{"formula": "Ca2TeCl2", "sg": "P-3m1", "xc": "PBEsol", "lowest optical phonon at the zone centre (negative if imaginary) [cm⁻¹]": 109.0, "mean electronic relative permittivity": 4.575, "mean lattice thermal conductivity at 300 K [W/(m K)]": 1.877, "lattice thermal conductivity across the c axis at 300 K [W/(m K)]": 1.847, "lattice thermal conductivity along the c axis at 300 K [W/(m K)]": 1.938, "mean lattice thermal conductivity at 300 K with a single isotope of each element [W/(m K)]": 1.889}
{"formula": "bismuth chromite (BiCrO3)", "sg": "R3c", "xc": "MACE-MPA-0 (machine-learned potential)", "lowest optical phonon at the zone centre (negative if imaginary) [cm⁻¹]": 84.34}
{"formula": "CsRbAg2S2", "sg": "P4mm", "xc": "vdW-DF2", "lowest optical phonon at the zone centre (negative if imaginary) [cm⁻¹]": 22.92}
{"formula": "CdAl4P4S", "sg": "R3m", "xc": "PBEsol", "lowest optical phonon at the zone centre (negative if imaginary) [cm⁻¹]": 45.83, "mean electronic relative permittivity": 7.887, "long-wavelength refractive index (mean over directions)": 2.808, "birefringence (extraordinary less ordinary index)": 0.036}
{"formula": "galena (PbS)", "sg": "Fm-3m", "case": "-1% biaxial strain in the (111) plane", "xc": "r2SCAN", "lowest optical phonon at the zone centre (negative if imaginary) [cm⁻¹]": 35.51}
{"formula": "Na2LiTlI4", "sg": "Cmmm", "xc": "PBEsol", "lowest optical phonon at the zone centre (negative if imaginary) [cm⁻¹]": 31.41, "mean electronic relative permittivity": 4.435, "long-wavelength refractive index (mean over directions)": 2.106}
{"formula": "InAl3Sb2P2", "sg": "P3m1", "xc": "PBEsol", "lowest optical phonon at the zone centre (negative if imaginary) [cm⁻¹]": 37.98}
{"formula": "MnFe2Co", "sg": "R-3m", "xc": "MEAM (force field)", "lowest optical phonon at the zone centre (negative if imaginary) [cm⁻¹]": 80.85}